Simulation summary

Crystal, Space group, Method, Electron work function [eV]
(001)-oriented tetragonal Ba2O4Os surface, I4/mmm, r2SCAN+rVV10, 1.16